First-principles data

Compound; Symmetry; System; Theory; net magnetic moment μ [μB/atom]
Cu6FeGeS8; F-43m; at 10 GPa; DFT (LDA); 0.04